| Formula | System | Method | Remark | Piezoelectrically stiffened longitudinal sound velocity along the c axis [km/s] |
|---|---|---|---|---|
| AlN (wurtzite), Zn content 16.7% and Ti content 16.7% of cation sites | (0001) film, -1% epitaxial strain, one Al32Zn8Ti8N48 SQS supercell | r²SCAN+rVV10 | not checked against measurements | 9.35 |
| AlN (wurtzite), Mg content 8.33% and Ti content 8.33% of cation sites | (0001) film, +2% epitaxial strain, one Al40Mg4Ti4N48 SQS supercell | DFT (r2SCAN) | not checked against measurements | 9.74 |
| wurtzite Al0.67Sc0.33N with Si on 2.08% of the cation sites and C on 2.08% of the anion sites | stress-free, one quasi-random Al31Sc16SiCN47 cell | hybrid DFT (HSE06) | - | 8.84 |
| hexagonal wurtzite GaN with a cation-site Mg fraction of 2.08% and an anion-site O fraction of 2.08% | zero pressure, one Ga47MgN47O SQS | hybrid DFT (HSE06) | not checked against measurements | 8.13 |